Simulation summary

crystal, symmetry, case, functional, remark, result
alpha-Ta5Si3, I4/mcm, under biaxial strain of -2% in the (110) plane, PET-OMAD-S (machine-learned potential), -, "energy relative to the unstrained cell 16.66 meV/atom; mean in-plane stress, positive in tension -8.830 GPa"
CuCr4AlTe8, F-43m, uniaxial strain ε = -2.4% along [110], MACE-MPA-0 (machine-learned potential), -, "energy relative to the unstrained cell 2.371 meV/atom; uniaxial stress, positive in tension -1.154 GPa"
LuAlO3, R3m, under biaxial strain of -2% in the (0001) plane, PET-OMat-S (machine-learned potential), -, "energy relative to the unstrained cell 7.597 meV/atom; mean in-plane stress, positive in tension -5.534 GPa"
Ti2VCN2, C2/m, "under biaxial strain of -1.5% in the (100) plane, other dimensions fixed", PBEsol, doubtful, energy relative to the unstrained cell 9.611 meV/atom